Simulation summary

| formula | space group | case | method | remark | result |
|---|---|---|---|---|---|
| amorphous In-Ga-Zn oxide (In:Ga:Zn = 4:2:3) | - | O atom (neighbours Ga at 1.83 Å (which has 4 O), Zn at 2.11 Å (5 O), In at 2.18 Å (5 O), In at 2.32 Å (5 O); 3.04 Å from the defect) at an O vacancy holding one H (charge -1; as H on metal; the missing O was bonded to 2 In and 1 Zn; nearest metals In at 1.7 Å, In at 2.1 Å, Zn at 2.1 Å, In at 3.4 Å and In at 3.5 Å) | LAK ΔSCF on r2SCAN geometries | not checked against measurements; a learned potential made the glass; metals trap two of the electrons, and in HSE06 such forms are almost never as stable as charge +1; without the cell's charged background, about 0.2 eV higher per unit of positive charge | O 1s BE shift vs. mean O BE of the defect-free film -0.23 eV |
| underdense amorphous InGaZnO<sub>4</sub> of density 4.75 g/cm³ | - | Ga atom (with a share of the trapped electrons; neighbours O at 1.82, 1.85 and 1.87 Å; nearest metal In at 2.62 Å; 1.87 Å from the defect) at an O vacancy (charge 0; the missing O was bonded to 2 In and 1 Ga; nearest metals Ga at 1.9 Å, In at 1.9 Å, In at 2.4 Å, Zn at 3.3 Å and Zn at 3.4 Å) | LAK on r2SCAN geometries | such values missed their lab check; a learned potential made the glass; the structure isn't a minimum in HSE06 | NQCC C_Q for Ga-71 12.2 MHz; η (EFG) 0.59 |
| gaseous GeF4(thf)⁺ | - | doublet, in loosely held pieces, cation of: tetrafluoro(tetrahydrofuran)germanium | ωB97X-D3(BJ) | - | Hirshfeld charge of the germanium atom 0.79 e; minimum Hirshfeld charge on a single F atom -0.20 e; highest Hirshfeld charge on any F atom -0.17 e; Ge Hirshfeld spin population 0.00; Hirshfeld ρ<sub>s</sub> per F atom 0.00 |
| amorphous InGaZnO_x (In/Ga/Zn molar ratio 2/1/1) | - | Ga atom (neighbours O at 1.86, 1.87, 1.96 and 2.08 Å; H at 1.70 Å; nearest metal In at 3.08 Å; 1.7 Å from the defect) at an O vacancy holding two H (charge +1; as two H on metals; the missing O was bonded to 1 In, 1 Ga and 1 Zn; nearest metals Zn at 1.7 Å, Ga at 2.0 Å, In at 2.3 Å, Ga at 2.8 Å and Zn at 3.6 Å) | LAK on r2SCAN geometries | a learned potential made the glass; the structure isn't a minimum in HSE06; this form is never the stable one in HSE06 | site-projected s spin magnetisation (PAW sphere) 0.012 electrons; l = 1 projected spin population in the atom's PAW augmentation sphere 0.027 electrons; d-orbital spin population in the atom's PAW sphere 0.014 electrons |
| α-quartz SiO<sub>2</sub> | - | complex formed by C replacing O and C replacing Si, charge -1, spin 1/2, about C1 symmetry, nucleus: Si with 4 O at 1.65 to 1.75 Å and 1 C at 2.08 Å, 2.08 Å from the atom with the most spin | PBEsol on HSE06 geometries | this charge is never the stable one | integrated spin magnetization in the atom's Voronoi volume -0.004 electrons |
| amorphous Al2O3 with 7.2 OH per nm² | - | reaction O-[C2H6ClSi]* + MoO2Cl2 → O-MoO2Cl* + [C2H6ClSi]Cl at a full inhibitor layer of dichlorodimethylsilane (bound by SiMe2Cl2 + H* → SiC2H6Cl* + HCl; 3.6 per nm²), 1.11 nm² cell | r2SCAN+rVV10 | one patch of a glass that a learned potential made; the slab has a lower form | reacting Si–Cl bond distance at the saddle point 2.20 Å; reacting Mo–O bond distance at the saddle point 1.94 Å; reacting Si–O bond distance at the saddle point 2.24 Å; reacting Mo–Cl bond distance at the saddle point 2.65 Å |
| amorphous Ga2O3 | - | O atom (neighbours Ga at 1.81 Å (which has 4 O), Ga at 1.81 Å (4 O); 2.89 Å from the defect) at an O vacancy (charge 0; the missing O was bonded to 3 Ga; nearest metals Ga at 1.4 Å, Ga at 1.5 Å, Ga at 2.3 Å, Ga at 3.2 Å and Ga at 3.6 Å), 1 eV broadening, energy scale calibrated to ZnO's measured peak | r2SCAN with a full core hole | not checked against measurements; a learned potential made the glass | O K-edge absorption cross section at the 1st of 4 peaks 1.15 Mb; σ<sub>abs</sub> at O K-edge peak 2 of 4 0.98 Mb; O K-edge NEXAFS cross section at the 3rd of 4 maxima 0.35 Mb; O K-edge XAS intensity at the top of peak 4 of 4 (as a cross section) 0.45 Mb |
| H<sub>2</sub>O<sub>2</sub>/θ-TaN(0001), bare Ta termination | - | coverage 1.12 per nm², reacted: split into 2 × OH (on Ta), 1 O-O bond opened | RPBE | the surface is metastable, as it has a lower form | shortest adsorbate–surface O–Ta distance 2.21 Å |
| ZnO (P63mc) with Nb on 2.78% of the Zn sites (1.2×10²¹ cm⁻³) | - | periodic array of neutral dopants, at the undoped r2SCAN lattice, site symmetry m, no spin-orbit coupling | r2SCAN meta-GGA | not checked against measurements; another form is close in energy, and other methods may prefer it; dopant states pin the Fermi level, so the carrier count is an estimate | Fermi energy E<sub>F</sub> above the conduction-band minimum (CBM) 1.330 eV |
| TiAlN2 | I41/amd | Si on N's site, an ordered alloy | PBEsol on r2SCAN geometries | not checked against measurements | solution energy of Si relative to bulk Si and N<sub>2</sub> 8.28 eV |
| rutile MgF<sub>2</sub> | P4<sub>2</sub>/mnm | As replacing Mg | DD-RSH-CAM | this charge state isn't settled | nearest-neighbour As–F distance, charge state -1 2.13 Å; Δr(As) from the lattice site, q = -1 0.01 Å; nearest-neighbour As–F distance, charge state -2 1.91 Å; Δr(As) from the lattice site, q = -2 1.11 Å; nearest-neighbour As–F distance, charge state -3 1.93 Å; Δr(As) from the lattice site, q = -3 1.30 Å |
| bare Ru(0001) | - | reaction BH3 → BH2* + H* (dissociative adsorption), 1.01 nm² cell | RPBE//r2SCAN+rVV10 | not checked against measurements | pre-reaction adsorption energy, negative when bound -2.31 eV; overall reaction energy, from the separated reactants to the product -2.17 eV |
| dangling bond of O3≡Si• type near the SiO<sub>2</sub>/Si<sub>0.75</sub>Ge<sub>0.25</sub>(001) interface (Si<sub>0.75</sub>Ge<sub>0.25</sub> strained to Si) | - | 3.6 Å into the amorphous SiO2 from interface 2, total charge 0, reaction: Si• + HCl → Si-Cl + H | r2SCAN meta-GGA | one path at one site in one model; the released atom ends up bonded, not free; an end point may not be fully relaxed; the path dips below its start; not checked against measurements | energy change from the isolated neutral dangling bond and gaseous HCl to the initial state -0.27 eV |
| α-TiAu | - | relaxed using the r2SCAN functional | LAK | - | areal ballistic conductance for transport normal to the (001) plane 0.339 ×10¹⁵ S/m²; areal ballistic conductance for transport normal to the (100) plane 0.635 ×10¹⁵ S/m²; areal ballistic conductance for transport normal to the (110) plane 0.591 ×10¹⁵ S/m²; areal ballistic conductance for transport normal to the (101) plane 0.580 ×10¹⁵ S/m²; areal ballistic conductance for transport normal to the (111) plane 0.565 ×10¹⁵ S/m² |
| Si(OH)<sub>3</sub>–C(SiH<sub>3</sub>)<sub>3</sub> in aqueous solution | - | initial state, bond at the dash not yet attacked | ωB97M-V/SMD//B3LYP-D4 | - | Si(central)–C(leaving) Wiberg index 0.73; intrinsic atomic orbital (IAO) charge on the Si center 1.84 e; IAO-derived partial atomic charge on the C being displaced -1.47 e; ε<sub>HOMO</sub> -10.714 eV; ε<sub>LUMO</sub> (orbital may be diffuse) 0.751 eV |
| Si(110) with H termination away from the reaction site | - | reaction Cl* + H* → HCl(g) (recombinative desorption) at two bonded surface atoms (Ge-Cl and Ge-H), 1.25 nm² supercell | HSE06-D3(BJ)//r2SCAN+rVV10 with a ωB97M-V cluster correction | r2SCAN+rVV10 missed its lab check on barriers | barrier height 2.24 eV; ΔE‡_rev (adsorbed products) 0.31 eV; energetic span of the reaction path, desorption included (largest rise from any state to a later one) 2.26 eV |
| amorphous InGaZnO_x (In/Ga/Zn molar ratio 3/2/1) | - | O atom (bonded to 1 In, 1 Ga and 1 Zn; 3.90 Å from the defect) at an O vacancy holding one H (charge +1; as H on metal; the missing O was bonded to 2 In and 2 Ga; nearest metals Ga at 2.1 Å, In at 2.2 Å, In at 2.2 Å, Ga at 2.4 Å and In at 3.5 Å) | r2SCAN meta-GGA | not checked against measurements; a learned potential made the glass; without the cell's charged background, about 0.2 eV higher per unit of positive charge; with the core hole its sign may differ | initial-state O 1s core-level binding energy shift relative to the O average in the defect-free film -0.60 eV; initial-state O 1s core-level binding energy shift relative to the same atom in the defect-free structure 0.05 eV |
| m-HfO<sub>2</sub> | - | complex formed by F replacing O and F replacing O, charge -1, spin 1/2, on the O site with 3 Hf at a mean 2.08 Å and the O site with 3 Hf at a mean 2.08 Å, about C1 symmetry, nucleus: F with 2 Hf at 2.16 to 2.17 Å, 1 F at 2.28 Å and 2 O at 2.44 to 2.47 Å, part of the defect, 2.96 Å from the atom with the most spin | PBEsol on HSE06 geometries | in a test radical the isotropic part was over 25% off the all-electron value | isotropic ¹⁹F hyperfine coupling constant 24.1 MHz; anisotropic ¹⁹F hyperfine constant b (A∥ = a + 2b) 5.76 MHz |
| F-Si(100)(2×1) with one Si-F bond on each dimer atom | - | one impact of a neutral 35 eV Ar atom, incident along the normal, on a line that passes 1.31 Å from Si 2.5 Å below the top and 0.63 Å from Si 3.9 Å below the top, slab at 0 K, depths below the host's highest atom, negative above it | r2SCAN molecular dynamics | one trajectory, not a mean | kinetic energy of the impinging particle at a simulation time of 570.8 fs 0.04 eV |
| In-Ga-O in the amorphous phase (In:Ga at. ratio 2:1) | - | O atom (bonded to 2 In and 2 Ga; to 1 In and 2 Ga without the defect; 3.48 Å from the defect) at interstitial H (charge -1; as a hydroxyl; nearest metals Ga at 2.3 Å, In at 2.6 Å, Ga at 2.7 Å, In at 3.0 Å and Ga at 3.5 Å) | LAK on r2SCAN geometries | such values missed their lab check; a learned potential made the glass; it may ionize in a larger cell; metals trap two of the electrons, and in HSE06 such forms are almost never as stable as charge +1; includes a lasting rearrangement of the glass; the sign means little, as η is near 1 | NQCC C_Q for ¹⁷O 2.80 MHz |
| amorphous In-Ga-Zn oxide (In:Ga:Zn = 1:1:4) | - | H atom (neighbours Zn at 1.71 Å (which has 3 O), In at 1.98 Å (5 O); nearest O at 2.46 and 2.57 Å) at interstitial H (charge 0; as H on metal; nearest metals Zn at 1.7 Å, In at 2.0 Å, Zn at 2.7 Å, In at 2.8 Å and Zn at 3.2 Å) | HSE06 on r2SCAN geometries | a learned potential made the glass; the structure isn't a minimum in HSE06; this form is never the stable one in HSE06 | ¹H Fermi contact hyperfine coupling 621 MHz; smallest-magnitude principal value of the ¹H hyperfine tensor 619 MHz; principal ¹H hyperfine coupling constant of intermediate magnitude 621 MHz; ¹H HFCC (largest-magnitude principal component) 622 MHz |
| wz-Al<sub>0.75</sub>Sc<sub>0.25</sub>N with a cation-site Ga concentration of 8.33% | - | (0001) thin film under +2% biaxial strain, one quasirandom Al<sub>32</sub>Sc<sub>12</sub>Ga<sub>4</sub>N<sub>48</sub> supercell | r2SCAN+rVV10 | this method missed its lab check | k<sub>t</sub>^2 23.3 % |
| dipolar dissociation (DD) channel e⁻ + TaClBr<sub>2</sub> → Br⁻ + [TaClBr]⁺ + e⁻ (gas phase) | - | - | r2SCAN-D4//ωB97X-D3(BJ) | not checked against measurements; a ground state's spin is unsure | thermochemical threshold E<sub>th</sub>(0 K) 8.45 eV |
| amorphous In2O3 | - | O atom (of a hydroxyl; neighbours In at 2.21 Å (which has 5 O), In at 2.22 Å (5 O), In at 2.28 Å (5 O); H at 0.972 Å; 0.97 Å from the defect) at an O vacancy holding two H (charge +2; as one H on metal and a hydroxyl; the missing O was bonded to 4 In; nearest metals In at 2.1 Å, In at 2.5 Å, In at 2.8 Å, In at 2.9 Å and In at 3.5 Å) | r2SCAN meta-GGA | such values missed their lab check; a learned potential made the glass | NQCC C_Q for ¹⁷O -5.93 MHz; η (EFG) 0.04 |